First-principles data

Crystal, Symmetry, System, Functional, Result
SrAl₂SiSn, "P3m1, trigonal", -, r2SCAN, a-axis length 4.352 Å; c-axis length 7.695 Å; ρ_calc 3.793 g/cm3; average nearest-neighbor distance 2.724 Å
VRh, Cmmm, +3% biaxial strain in the (100) plane, r2SCAN, longest V–neighbour distance in the first coordination sphere 2.872 Å; strain component in the direction normal to (100) -2.597 %
Au₂SbCuIn₂, "P4̄m2, tetragonal", -, WC, calculated Eg 0.0 eV
AcSCl, "F4̄3m, cubic", ε_biax = -0.5% in the (111) plane, PET-OMat-S (machine-learned potential), mean atomic volume 29 Å³/atom
Hf₄AgC₂S, "P6̄m2, hexagonal", -, MACE-MPA-0 (machine-learned potential), B0 145 GPa
FrBe₂BO₃F₂, "R32, rhombohedral", ε_biax = -1% in the (0001) plane, PBEsol, E(ε) − E(0) 1.923 meV atom⁻¹; mean in-plane stress σ∥ (positive = tensile) -2.229 GPa
CdPbSb2, I-42d, -, PET-OMAD-S (machine-learned potential), B0 39 GPa
Na₄ZnAs₂, "R3̄m, rhombohedral", ε_biax = -2.4% in the (0001) plane, r2SCAN, mean atomic volume 26 Å³/atom